Calculated properties

a-InGaZnO4 at a low density of 4.75 g/cm³, O atom (bonded to 1 In, 1 Ga and 1 Zn; 2.78 Å from the defect) at interstitial H (charge -1; as H on metal; nearest metals In at 1.8 Å, Ga at 2.8 Å, In at 3.1 Å, In at 3.1 Å and Zn at 3.2 Å)
functional: r²SCAN
remark: not checked against measurements; a learned potential made the glass; usually not the lowest form at this charge; without the cell's charged background, about 0.2 eV higher per unit of positive charge; with the core hole its sign may differ
initial-state O 1s core-level binding energy shift relative to the O average in the defect-free film: -0.69 eV
O 1s binding energy shift without final-state effects, relative to the same atom in the absence of the defect: -0.51 eV

amorphous mixed oxide of indium, gallium and zinc in the atomic proportions 2:1:1, O atom (bonded to 2 In and 1 Ga; 3.79 Å from the defect) at an O vacancy holding one H (charge -1; as H on metal; the missing O was bonded to 1 Ga and 2 Zn; nearest metals Zn at 1.6 Å, Ga at 1.6 Å, Zn at 2.2 Å, Zn at 2.6 Å and In at 3.3 Å)
functional: r²SCAN
remark: not checked against measurements; a learned potential made the glass; the structure isn't a minimum in HSE06; it may ionize in a larger cell; metals trap two of the electrons, and in HSE06 such forms are almost never as stable as charge +1; without the cell's charged background, about 0.2 eV higher per unit of positive charge; with the core hole its sign may differ
initial-state O 1s core-level binding energy shift relative to the O average in the defect-free film: -0.11 eV
O 1s binding energy shift without final-state effects, relative to the same atom in the absence of the defect: -0.08 eV